LAK on r2SCAN geometries gives an O atom (bonded to 1 In, 1 Ga and 1 Zn; 1.62 Å from the defect) at interstitial H (charge -1; as a hydroxyl; nearest metals Ga at 2.3 Å, Zn at 2.4 Å, Zn at 2.7 Å, Ga at 2.8 Å and In at 2.9 Å) in underdense amorphous InGaZnO4 of density 5.53 g/cm³ (remark: such values missed their lab check; a learned potential made the glass; metals trap two of the electrons, and in HSE06 such forms are almost never as stable as charge +1) a C_Q (e²qQ/h) of ¹⁷O of 3.68 MHz.